DFT results

Crystal & Space group & Case & experiment & Theory & Remark & Result \\
\hline
monoclinic VBi2O4 & P2/m, No. 10 & - & - & r²SCAN+U+rVV10 & - & mass per unit volume 7.23 g/cm3; energy above the lowest-energy combination of other phases 65 meV atom⁻¹; Fermi-level density of states 0.08 per eV per atom \\
rhombohedral GeTe & R3m, No. 160 & - & GeTe (trigonal, R3m): formation enthalpy = -48.5 kJ/mol, or -0.251 eV/atom (298 K) & vdW-DF-cx & - & formation energy -0.02 eV atom⁻¹ \\
2H-WS2 & P63/mmc & scheme: MBD-FI, parts: layers & - & HSE06 without dispersion (on r²SCAN+D4's structures) & - & HSE06 interlayer binding energy without van der Waals correction -2.8 meV/Å^2 \\
tetragonal Al2MgO4 & I-4, No. 82 & - & Al2MgO4 (spinel, Fd-3m): shear modulus = 108.5 GPa (298 K, isotropic average), Young's modulus = 238 GPa (ceramic, 5% porosity) & r2SCAN & - & rigidity modulus 48 GPa; Young's modulus E 125 GPa \\
tetragonal Fe4SrSi2P2 & I4/mmm, No. 139 & - & - & r2SCAN & - & formation energy -0.18 eV atom⁻¹ \\
monoclinic ScMnMg3N4 & P21/m, No. 11 & - & - & r2SCAN & - & maximum local magnetic moment 2.62 μB; magnetisation μ_0M 0.00 T; abs(P(E_F)) 0.00 %; energy gain of the FM state over the most stable alternative spin configuration -155 meV per magnetic atom \\
La2Fe4Ge3Si & Amm2 & - & - & r2SCAN & - & incompressibility 98 GPa \\
orthorhombic MoSr2O4 & Cmce, No. 64 & u: 3.1, j: 0.29, bands: r2scan, kelvin: 600 & - & r²SCAN+DMFT on the frontier bands at 600 K with U = 3.1 eV and J = 0.29 eV & - & instantaneous on-site magnetic moment along a single axis from dynamical mean-field theory applied to the frontier bands 1.82 μB \\
cubic InAuPdTi & F-43m, No. 216 & double counting: fixed, bands: r2scan, kelvin: 600 & - & r²SCAN+DMFT at 600 K with a fixed double counting, paramagnetic & - & DMFT-calculated electronic gap of the paramagnet 0.0 eV; effective mass enhancement from dynamical mean-field theory 1.22; Sommerfeld coefficient γ per formula unit from DMFT 5.7 mJ/(mol K²); largest PM-state long-lived site magnetic moment along one axis calculated with DMFT 0.21 μB; largest DMFT instantaneous local moment m_inst along the spin quantisation axis 1.61 μB \\
hexagonal TaNi2Si & P63/mmc, No. 194 & - & - & r2SCAN & the magnetic order is undecided & total magnetic moment per atom 0.30 μB per atom \\
monoclinic GaYSr2O5 & C2/m, No. 12 & spin polarization neglected & - & r²SCAN+U & - & calculated bandgap 3.62 eV \\
monoclinic Al3O4 & P21/c, No. 14 & - & - & r2SCAN & - & mass per unit volume 3.40 g/cm3; energy above the lowest-energy combination of other phases 96 meV atom⁻¹; cohesive energy (E_coh) 6.22 eV atom⁻¹ \\